Simulation summary

dried amorphous SiO2, with strained, exposed Si and 1.4 free OH per nm², HfCl4 adsorbed on a full inhibitor layer of (dimethylamino)trimethylsilane (bound by SiMe3(NMe2) → SiC3H9* + C2H6N*; 0.7 per nm²), 1.45 nm² cell / transition-state theory on ωB97M-V//r²SCAN+rVV10 (remark: not checked against measurements; one patch of a glass that a learned potential made; the slab has a lower form; with estimated vibrations) / Arrhenius parameter E$_a$ of molecular desorption at 250 °C: 1.00 eV / log10 of the rate constant for non-dissociative desorption in s⁻¹ at 150 °C: 6.2 / log10 of the rate constant for non-dissociative desorption in s⁻¹ at 250 °C: 8.5 / log10 of the rate constant for non-dissociative desorption in s⁻¹ at 350 °C: 10.0
amorphous HfO$_2$ surface bearing 6.7 OH groups per nm², reaction [C7H7N]H* + Hf(NMe2)4 → [C7H7N]Hf(NMe2)3* + HNMe2 (Hf(NMe2)4 = tetrakis(dimethylamido)hafnium) at a full inhibitor layer of p-toluidine (bound by toluidine + OH* → C7H8N* + H2O; 4.2 per nm²), less one molecule per cell,, slab cell with a surface area of 1.19 nm² / r²SCAN+rVV10 (remark: not checked against measurements; one patch of a glass that a learned potential made; other bonds change too) / ΔE$_r$ for forming the adsorbed products from the non-interacting reactants: 0.66 eV / overall energy change of reaction from isolated reactants to isolated products: -0.15 eV
clean (0001) surface of ruthenium, H2O adsorbed on a full inhibitor layer of N,N-dimethylaniline (bound by PhNMe2 → C8H10N* + ½ H2; 1.9 per nm²), slab cell with a surface area of 1.57 nm² / transition-state theory on rev-vdW-DF2//r²SCAN+rVV10 (remark: r2SCAN+rVV10 missed its lab check on layers' densities and losses) / Arrhenius parameter E$_a$ of molecular desorption at 250 °C: 0.29 eV / log10 of the rate constant for non-dissociative desorption in s⁻¹ at 150 °C: 11.1 / log10 of the rate constant for non-dissociative desorption in s⁻¹ at 250 °C: 11.7 / log10 of the rate constant for non-dissociative desorption in s⁻¹ at 350 °C: 12.2 / log10 of the rate constant for non-dissociative desorption in s⁻¹ at 450 °C: 12.5
clean (111) surface of rhodium, bis(ethylcyclopentadienyl)ruthenium adsorbed on a full inhibitor layer of butanethiol (bound by BuSH → C4H9S* + ½ H2; 7.0 per nm²), cell footprint 0.99 nm², gas pressure set to 10 Pa / transition-state theory on optB88-vdW//r²SCAN+rVV10 (remark: not checked against measurements; its electronic state is in doubt; r2SCAN+rVV10's magnetism here may be an artefact; with estimated vibrations) / lg θ$_{eq}$ for molecular adsorption at 250 °C, with no reactions considered: -7.2
Si$_{0.5}$Ge$_{0.5}$(100) with OH on each dimer's Si and H on its Ge, on alternate sides of the row, MoO2Cl2 adsorbed, slab cell with a surface area of 1.22 nm² / HSE06-D3(BJ)//r²SCAN+rVV10 (remark: not checked against measurements; a lower, reacted state exists; one random arrangement of the alloy) / molecular adsorption energy, E(surface + molecule) − E(surface) − E(molecule): -1.06 eV
amorphous Al$_2$O$_3$ surface bearing 7.2 OH groups per nm², reaction C6H12BO3* + H* → C6H13BO3 at a full inhibitor layer of pinacolborane (bound by HBpin + H* → BC6H12O2* + H2; 2.7 per nm²), slab cell with a surface area of 1.11 nm² / transition-state theory on optB88-vdW//r²SCAN+rVV10 (remark: r2SCAN+rVV10 missed its lab check on layers' densities and losses; one patch of a glass that a learned potential made; the slab has a lower form) / forward Arrhenius activation energy at 250 °C: 0.55 eV / decadic logarithm of the rate constant for the forward step in s⁻¹ at 250 °C: 7.8 / log10 of the reverse rate constant in s⁻¹ at 250 °C: 12.0 / E$_a$,des of the gaseous product at 250 °C (Arrhenius): 1.00 eV / base-10 logarithm of the product desorption rate constant in s⁻¹ at 250 °C: 8.5
clean (111) surface of copper, HfCl4 adsorbed on a full inhibitor layer of 1,2-ethanedithiol (bound by ethanedithiol → C2H5S2* + ½ H2; 6.1 per nm²), less one molecule per cell,, slab cell with a surface area of 1.48 nm² / transition-state theory on rev-vdW-DF2//r²SCAN+rVV10 (remark: not checked against measurements; the reference layer relaxed to a lower form; with estimated vibrations) / Arrhenius parameter E$_a$ of molecular desorption at 250 °C: 1.04 eV / log10 of the rate constant for non-dissociative desorption in s⁻¹ at 150 °C: 4.4 / log10 of the rate constant for non-dissociative desorption in s⁻¹ at 250 °C: 6.8 / log10 of the rate constant for non-dissociative desorption in s⁻¹ at 350 °C: 8.4
amorphous MoO3 with 4.1 OH per nm² (a model of molybdenum's native oxide), reaction [C2H5O]* + Ru(EtCp)2 → EtCp* + [C2H5O]Ru(EtCp) (Ru(EtCp)2 = bis(ethylcyclopentadienyl)ruthenium) at a full inhibitor layer of ethanol (bound by EtOH + OH* → C2H5O* + H2O; 3.4 per nm²), less one molecule per cell,, 1.46 nm² cell, gas at 10 Pa / transition-state theory on rev-vdW-DF2//r²SCAN+rVV10 (remark: not checked against measurements; no saddle was found; one patch of a glass that a learned potential made; the adsorbed precursor is ionized, so this holds only at about one per cell; the products lie above the transition state; with estimated vibrations) / log₁₀ of the net reaction rate per surface site (s⁻¹) at 150 °C, side reactions ignored: -22.4 / log₁₀ of the net reaction rate per surface site (s⁻¹) at 250 °C, side reactions ignored: -17.4 / log₁₀ of the net reaction rate per surface site (s⁻¹) at 350 °C, side reactions ignored: -14.1
clean TiN(100), reaction [CHO2]* + Mo(CO)6 → [CHO2]Mo(CO)5* + CO at a full inhibitor layer of HCOOH (bound by HCOOH → CHO2* + ½ H2; 5.6 per nm²), less one molecule per cell,, slab cell with a surface area of 1.78 nm² / rev-vdW-DF2//r²SCAN+rVV10 (remark: not checked against measurements; from a constrained structure, not a true saddle) / E$_{TS}$ − E(separated reactants): 0.94 eV
bare W(110), tetrakis(dimethylamido)zirconium adsorbed on a full inhibitor layer of butanethiol (bound by BuSH → C4H9S* + ½ H2; 6.1 per nm²), less one molecule per cell,, 1.48 nm² cell / optB88-vdW//r²SCAN+rVV10 (remark: not checked against measurements; the reference layer relaxed to a lower form) / molecular adsorption energy, E(surface + molecule) − E(surface) − E(molecule): -0.90 eV
clean (110) surface of molybdenum, Si(NCO)4 adsorbed on a full inhibitor layer of butanethiol (bound by BuSH → C4H9S* + ½ H2; 5.9 per nm²), slab cell with a surface area of 1.54 nm² / r²SCAN+rVV10 / nearest-neighbour distance from the molecule's C to inhibitor H: 2.59 angstrom / h(Si) of the precursor above the uppermost heavy atom of the unperturbed layer: 3.4 angstrom / net Bader charge on the adsorbed molecule: -0.02 e
amorphous Si3N4 with 4.3 NH2 and 4.3 NH per nm², MoCl5 adsorbed on a full inhibitor layer of phenol (bound by phenol → C6H5O* + H*; 1.7 per nm²), less one molecule per cell,, 1.16 nm² cell / transition-state theory on rev-vdW-DF2//r²SCAN+rVV10 (remark: not checked against measurements; its electronic state is in doubt; one patch of a glass that a learned potential made; the slab has a lower form; with estimated vibrations) / Arrhenius parameter E$_a$ of molecular desorption at 400 °C: 1.34 eV / log10 of the rate constant for non-dissociative desorption in s⁻¹ at 250 °C: 6.3 / log10 of the rate constant for non-dissociative desorption in s⁻¹ at 400 °C: 9.2 / log10 of the rate constant for non-dissociative desorption in s⁻¹ at 550 °C: 11.0